Calculated properties

Within RPBE//r2SCAN+rVV10, the reaction GeH4(g) + NH2* → NH(GeH3)* + H2(g) (exchange with a surface group; the two bonds swap partners) at a surface In atom on InN(0001) with H background coverage around the reaction site (H on three top atoms in four, a neighbouring In bears H, 1.30 nm² cell) (remark: not checked against measurements; a lower path may exist; the saddle may be that of another motion; the surface rearranged as it relaxed) is found to have an activation barrier (from an intermediate) of 1.26 eV, a transition-state energy (relative to the separated reactants) of 0.98 eV and a reverse barrier (from an intermediate) of 0.96 eV.

Within DFT-HSE06, substitutional Mg on the Sc site in C-type scandium(III) oxide (on the 24d site with 6 O neighbours at a mean 2.12 Å) (remark: this charge state isn't settled) is found to have a distance from the Mg atom to its nearest neighbour, O (charge +3) of 2.02 Å and a displacement of the Mg atom from the lattice site (charge +3) of 0.20 Å.

ReCl₅ + BH₃ → ReHCl₄ + BH₂Cl (gas-phase ligand exchange) was studied in transition-state theory with Eckart tunneling on PW6B95-D3(BJ)//ωB97X-D3(BJ) (ωB97X-V for some structures) (remark: not checked against measurements; overstated, as the saddle lies below the reactants; strong spin-orbit coupling is left out), where its log10 of the rate constant in cm³ molecule⁻¹ s⁻¹ (100 °C, high-pressure limit) equals -11.1, its log10 of the rate constant in cm³ molecule⁻¹ s⁻¹ (200 °C, high-pressure limit) equals -11.3, its log10 of the rate constant in cm³ molecule⁻¹ s⁻¹ (300 °C, high-pressure limit) equals -11.3 and its log10 of the rate constant in cm³ molecule⁻¹ s⁻¹ (400 °C, high-pressure limit) equals -11.4.

Sc on Zr's site next to a vacancy of O in monoclinic ZrO2 (P21/c) (charge -1, on the O site with 4 Zr at 2.15 to 2.27 Å) was studied in DFT-r2SCAN (remark: the vacancy's electrons may be shared out unevenly), where its Bader charge of O (one atom 2.9 Å from the defect's centre) equals -1.32 e, its Bader charge of O (one atom 3.0 Å from the defect's centre) equals -1.35 e, its Bader charge of Zr (one atom 3.1 Å from the defect's centre) equals 2.35 e, its Bader charge of O (mean over 2 atoms 3.2 Å from the defect's centre) equals -1.30 e, its Bader charge of Zr (one atom 3.4 Å from the defect's centre) equals 2.65 e and its Bader charge of O (mean over 2 atoms 3.4 Å from the defect's centre) equals -1.38 e.

Within r2SCAN on HSE06 geometries, the complex formed by substitutional Ti on the Ga site and substitutional Li on the Ga site in β-gallia (charge 0, spin 1/2, on the Ga site with 4 O at a mean 1.84 Å and the Ga site with 6 O at a mean 2.00 Å, about C1 symmetry, nucleus: Ga with 4 O at 1.82 to 1.86 Å, 3.3 Å from the atom with the most spin) is found to have a quadrupole coupling eQVzz/h of ⁶⁹Ga of 16.3 MHz and a net spin on the atom (in its Voronoi cell) of -0.002 electrons.

the surface reaction Si₂H₆(ads) → 2 SiH₃(ads) on Si-terminated Mo₃Si(110) with 3.7 PF₃ per nm² coadsorbed (1.35 nm² cell) was studied in r2SCAN+rVV10//rev-vdW-DF2 (remark: not checked against measurements; the layer rearranges into a higher form than its reference, and a lower one may exist), where its reaction energy (each species adsorbed separately) equals -0.60 eV.

The reaction Si* + 2 AlCl3(g) → [2 Al in Si's place, with 2 Cl adsorbed]* + SiCl4(g) at a top Si atom (originally bonded to 4 O) on amorphous SiO₂ containing 1.4 free OH per nm² (1.45 nm² cell) was studied in RPBE//r2SCAN+rVV10 (remark: not checked against measurements; a state may be metastable; another Si also takes a fifth neighbour, which the equation doesn't show; one patch of a glass that a learned potential made; the site is in a strained three-membered ring; the surface is metastable, as it has a lower form), where its reaction energy of the conversion equals -1.28 eV.

Within r2SCAN+rVV10, an Sc_Al + V_N complex at the (213̄0)-plane 180° domain wall in wurtzite AlN (an IDB* with a kink every 2½ cells, whose step moves those kinks, charge +1, defect at (0.333, 0.667, 0) and (-0.333, 0.333, 0) of the non-polar parent's cell, one defect per 123 Å² of wall) (remark: not checked against measurements; uncorrected for its images' field, which can attract the wall) is found to have a highest overall climb for the wall to pass the defect (easier direction) of 1.878 eV and a highest overall climb for the wall to pass the defect (harder direction) of 1.935 eV.

gaseous Si(NH2)(OMe) (name: amido(methoxo)silicon) was studied in G0W0@ωB97X-D3(BJ)//ωB97X-D3(BJ), where its binding energy of occupied level 1 (counted from the highest, with levels of like energy grouped) equals 9.0 eV, its binding energy of occupied level 2 (counted from the highest, with levels of like energy grouped) equals 10.3 eV, its binding energy of occupied level 3 (counted from the highest, with levels of like energy grouped) equals 11.7 eV, its binding energy of occupied level 4 (counted from the highest, with levels of like energy grouped) equals 12.2 eV, its binding energy of occupied level 5 (counted from the highest, with levels of like energy grouped) equals 14.7 eV and its binding energy of occupied level 6 (counted from the highest, with levels of like energy grouped) equals 15.8 eV.

Within PBEsol on HSE06 geometries, C on O's site with added H (charge +7; 0.6 Å into the amorphous In3GaZn2O8 from the interface; nearest its centre are O at 0.9 Å, H at 1.1 Å and C at 1.1 Å) in a stack of a-Al₂O₃/a-In₃GaZn₂O₈ stack (remark: atoms' shifts narrowly missed their lab check; one small model of the interface; includes a wider rearrangement of the stack; an unsure alignment; atoms move off their sites) is found to have an initial-state Al 2p binding-energy shift caused by the defect (one atom 3.0 Å from the defect's centre, the lower in value of 2 sorts there) of 0.75 eV, an initial-state Al 2p binding-energy shift caused by the defect (one atom 3.0 Å from the defect's centre, the higher in value of 2 sorts there) of 0.84 eV, an initial-state O 1s binding-energy shift caused by the defect (one atom 3.0 Å from the defect's centre) of 1.52 eV, an initial-state O 1s binding-energy shift caused by the defect (one atom 3.1 Å from the defect's centre) of 1.00 eV, an initial-state In 3d binding-energy shift caused by the defect (one atom 3.3 Å from the defect's centre) of 1.19 eV and an initial-state O 1s binding-energy shift caused by the defect (one atom 3.3 Å from the defect's centre) of 0.77 eV.

He trapped at a vacancy of Ta in TaN (P-62m) (the lowest of the inequivalent Ta sites, He next to 6 N and 2 Ta) was studied in DFT-r2SCAN, where its Bader charge of He equals -0.06 e and its Bader volume of He equals 5.2 Å³.

gaseous SiBr(OMe)2 (name: bromodimethoxosilicon) was studied in G0W0@ωB97X-D3(BJ)//ωB97X-D3(BJ) (remark: not checked against measurements), where its binding energy of occupied level 7 (counted from the highest, with levels of like energy grouped) equals 12.4 eV, its binding energy of occupied level 8 (counted from the highest, with levels of like energy grouped) equals 12.8 eV, its binding energy of occupied level 9 (counted from the highest, with levels of like energy grouped) equals 13.9 eV, its binding energy of occupied level 10 (counted from the highest, with levels of like energy grouped) equals 14.3 eV, its binding energy of occupied level 11 (counted from the highest, with levels of like energy grouped) equals 15.4 eV and its binding energy of occupied level 12 (counted from the highest, with levels of like energy grouped) equals 16.1 eV.

A surface Ir atom (bonded to 9 Ir, and to O of the adsorbate; 0.1 Å above the adsorbate-free surface's top heavy atom; one of 5 alike) beside the adsorbed product of the step RuO4 → RuO3* + O* on clean (111) surface of iridium (coverage 0.98 per nm²) was studied in r2SCAN+rVV10 (remark: the product may have lower forms), where its shortest bond length Ir-Ir equals 2.65 Å, its longest bond length Ir-Ir equals 2.76 Å and its bond length Ir-O (to the adsorbate) equals 2.03 Å.

the reaction SiH3N(CH3)2* → N(CH3)2* + SiH3* on Ni/Si-terminated NiSi(111) precovered with 1.7 CH2CHCH2 per nm² (1.16 nm² cell) was studied in rev-vdW-DF2, where its N-Si distance in the transition state (breaking bond) equals 2.50 Å, its magnitude of the transition state's imaginary frequency (rigid slab) equals 170 cm-1, its net Bader charge on the adsorbate in the transition state equals -0.62 e and its zero-point correction to the forward barrier equals -0.03 eV.

Within r2SCAN-D4//ωB97X-D3(BJ), the prereaction complex for the ligand exchange WH₃Cl₂(g) + AlH₃(g) → WH₄Cl(g) + AlH₂Cl(g) (doublet) (remark: not checked against measurements; strong spin-orbit coupling is left out) is found to have an enthalpy at 298 K relative to the separated reactants of -149.3 kJ/mol.

Within DFT-r2SCAN, an In atom (neighbours O at 2.10, 2.16, 2.19 and 2.20 Å; nearest metal In at 3.16 Å; 1.99 Å from the defect) with the most spin in its sphere at an O vacancy with one H 2.6 Å away (charge 0; as H on metal; the missing O was bonded to 3 In; the metals nearest to the vacant site are In at 2.0 Å, In at 2.1 Å, In at 2.3 Å, Zn at 3.3 Å and Zn at 3.3 Å) in amorphous In-Zn oxide (In:Zn = 5:1) (remark: a learned potential made the glass; it may ionize in a larger cell; this form is never the stable one in HSE06) is found to have a net s spin on the atom (in its PAW sphere) of 0.108 electrons, a net p spin on the atom (in its PAW sphere) of 0.067 electrons and a net d spin on the atom (in its PAW sphere) of 0.003 electrons.